| compound | case | functional | remark | dissociation energy at 0 K [eV] |
|---|---|---|---|---|
| gas-phase elimination of the NCO⁻ anion from TaF$_{4}$(NCO)⁻ to leave TaF$_{4}$ | - | ωB97M-V//ωB97X-D3(BJ) | not checked against measurements | 2.56 |
| gas-phase dissociation n-C6H14⁺ → CH3CH2CHCH2CH2CH3⁺ + H | parent molecule: hexane | ωB97M-V//ωB97X-D3(BJ) | not checked against measurements | 1.16 |
| the gas-phase dissociation BI⁺ → B + I⁺ | - | ωB97M-V//ωB97X-D3(BJ) | not checked against measurements | 4.40 |
| gas-phase dissociation SnCl4(NHMe2)⁺ (in loosely held pieces) → SnCl4⁺ + HNMe2 | - | ωB97M-V//ωB97X-D3(BJ) | not checked against measurements | 3.48 |